First-principles data

formula; system; functional; remark; energy of dissociation at 0 K [eV]
gas-phase dissociation ZnCl(NMe2)⁺ → Zn(NMe2)⁺ + Cl; -; ωB97M-V//ωB97X-D3(BJ); not checked against measurements; 3.99
gas-phase dissociation Cu(acac)(NH3)⁻ (in loosely held pieces) → Cu(acac)⁻ + NH3; acac: acetylacetonato; ωB97M-V//ωB97X-D3(BJ); "not checked against measurements; the ion is at best metastable; a dipole-bound anion wouldn't show in this basis"; 0.27
unimolecular decomposition of the free PbO cation to O + Pb⁺; -; ωB97M-V//ωB97X-D3(BJ); "not checked against measurements; unsure, as CCSD(T) disagrees"; 1.83
gas-phase dissociation VCl3(NHMe)⁻ → VCl2(NHMe) + Cl⁻; -; ωB97M-V//ωB97X-D3(BJ); not checked against measurements; 2.87
gas-phase fragmentation of the GaHI⁻ anion to GaH⁻ and atomic iodine; -; ωB97M-V//ωB97X-D3(BJ); not checked against measurements; 3.75
gas-phase dissociation MgCl(OiPr)⁺ → MgCl + OiPr⁺ (rearranged); -; ωB97M-V//ωB97X-D3(BJ); not checked against measurements; 0.57
gas-phase dissociation ZnCl(OEt)⁻ → Zn(OEt)⁻ + Cl; -; ωB97M-V//ωB97X-D3(BJ); not checked against measurements; 3.57
the gas-phase dissociation WF2(NH2)⁻ → WF2⁻ + NH2; -; ωB97M-V//ωB97X-D3(BJ); "not checked against measurements; a ground state's spin is unsure"; 3.48
the gas-phase dissociation InMe(OSiH3)⁺ → InMe + SiH3O⁺ (rearranged); -; ωB97M-V//ωB97X-D3(BJ); not checked against measurements; 2.12
the gas-phase dissociation Ta(GeH3)Cl4⁻ → TaCl4⁻ + GeH3; -; ωB97M-V//ωB97X-D3(BJ); "not checked against measurements; a ground state's spin is unsure"; 2.32
gas-phase dissociation Ti(NEt2)⁻ → Ti⁻ + NEt2; -; ωB97M-V//ωB97X-D3(BJ); "not checked against measurements; unsure, as CCSD(T) disagrees"; 3.34
gas-phase dissociation MoCpMe⁺ → MoCp⁺ + CH3; -; ωB97M-V//ωB97X-D3(BJ); not checked against measurements; 2.62
the gas-phase dissociation Ag(allyl)⁺ → Ag + allyl⁺; -; ωB97M-V//ωB97X-D3(BJ); not checked against measurements; 2.31
gas-phase dissociation SiI(OMe)2⁻ → Si(OMe)2 + I⁻; -; ωB97M-V//ωB97X-D3(BJ); not checked against measurements; 0.68
gas-phase dissociation SeMe(iPr)⁺ → Se(iPr)⁺ + CH3; -; ωB97M-V//ωB97X-D3(BJ); not checked against measurements; 3.15
gas-phase dissociation InMe(OSiH3)⁻ → InMe + SiH3O⁻; -; ωB97M-V//ωB97X-D3(BJ); not checked against measurements; 1.60
gas-phase dissociation NEtMe⁺ (rearranged) → MeN=CH2⁺ + CH3; parent molecule: ethylmethylaminyl radical; ωB97M-V//ωB97X-D3(BJ); not checked against measurements; 4.83
reaction FeF(CO)⁺(g) → Fe(CO)(g) + F⁺(g); -; ωB97M-V//ωB97X-D3(BJ); "not checked against measurements; a ground state's spin is unsure"; 15.43
gas-phase dissociation NbF5(PH3)⁺ (in loosely held pieces) → NbF4(PH3) + F⁺; -; ωB97M-V//ωB97X-D3(BJ); "not checked against measurements; DFT may falsely share the charge between the ion's pieces"; 12.94
gas-phase dissociation ZnEt(NH2)⁺ → ZnEt⁺ + NH2; -; ωB97M-V//ωB97X-D3(BJ); not checked against measurements; 1.95
gas-phase dissociation BMeF⁻ → BMe + F⁻; -; ωB97M-V//ωB97X-D3(BJ); not checked against measurements; 2.95
the gas-phase dissociation PCl2(NCO)⁺ → PCl(NCO)⁺ + Cl; -; ωB97M-V//ωB97X-D3(BJ); not checked against measurements; 1.88
gas-phase dissociation (SiMeCl2)2⁻ → CH3SiCl2SiCl2CH2⁻ + H; parent molecule: 1,1,2,2-tetrachloro-1,2-dimethyldisilane; ωB97M-V//ωB97X-D3(BJ); not checked against measurements; 2.57
reaction RhOI⁺(g) → RhI(g) + O⁺(g); -; ωB97M-V//ωB97X-D3(BJ); "not checked against measurements; a ground state's spin is unsure"; 8.07
the gas-phase dissociation La(SiH3)3⁺ (rearranged) → La(SiH3)2 + SiH3⁺; -; ωB97M-V//ωB97X-D3(BJ); not checked against measurements; 4.45
gas-phase fragmentation of the P(O)H₂⁻ anion to PH₂⁻ and atomic oxygen; -; ωB97M-V//ωB97X-D3(BJ); not checked against measurements; 5.27
WBr₃⁺ + Br dissociation pathway of isolated WBr₄⁺; -; ωB97M-V//ωB97X-D3(BJ); "not checked against measurements; a ground state's spin is unsure"; 3.24
gas-phase dissociation Sb(SiMe3)2⁺ → Sb(SiMe3) + SiMe3⁺; -; ωB97M-V//ωB97X-D3(BJ); "not checked against measurements; a ground state's spin is unsure"; 1.53
gas-phase dissociation SiMe(OEt)3⁺ → SiMe(OEt)2⁺ + OEt; -; ωB97M-V//ωB97X-D3(BJ); "not checked against measurements; a structure keeps a stray imaginary mode"; 1.63
gas-phase dissociation InMe(iBu)⁻ → InMe⁻ + iBu; -; ωB97M-V//ωB97X-D3(BJ); not checked against measurements; 2.18
the gas-phase dissociation TaCl4(NSi2H6)⁺ → TaCl4⁺ + NSi2H6; -; ωB97M-V//ωB97X-D3(BJ); not checked against measurements; 1.72
the gas-phase dissociation CoF(CO)⁻ → CoF⁻ + CO; -; ωB97M-V//ωB97X-D3(BJ); "not checked against measurements; spin-contaminated"; 1.67